PBEsol predicts that Ag2SiO3 (P212121) (+1.5% biaxial strain in the (001) plane, other dimensions held) has a harmonic average of the effective mass of holes over crystal directions of 1.691 mₑ, a strain energy Es of 3.334 meV atom⁻¹ and a mean in-plane stress σ∥ (positive = tensile) of 2.996 GPa.

r²SCAN gives Cs2HfBr5I (#107) ((110)-plane biaxial strain: -2%) a harmonic average of the effective mass of holes over crystal directions of 0.892 mₑ, a strain energy Es of 2.083 meV atom⁻¹ and a mean in-plane stress σ∥ (positive = tensile) of -0.423 GPa.

r²SCAN+D3(BJ)-ATM predicts that C16H4I4N4 (#2) (remark: doubtful) has a harmonic average of the effective mass of holes over crystal directions of 0.994 mₑ.

rev-vdW-DF2 predicts that Mn2GeI6 (#162) (remark: doubtful) has a harmonic average of the effective mass of holes over crystal directions of 0.630 mₑ.

LDA predicts that C6H16Al2Cl4N2 (#2) has a harmonic average of the effective mass of holes over crystal directions of 2.742 mₑ.

PBEsol predicts that InNbO4 (P2/c) has a harmonic average of the effective mass of holes over crystal directions of 1.943 mₑ.

GAM predicts that C12H8O2S (#15) (under an applied pressure of 1 GPa) has a harmonic average of the effective mass of holes over crystal directions of 2.776 mₑ.

LAK gives oxammite (C2H10N2O5) (under an applied pressure of 8 GPa) (remark: doubtful) a harmonic average of the effective mass of holes over crystal directions of 2.447 mₑ.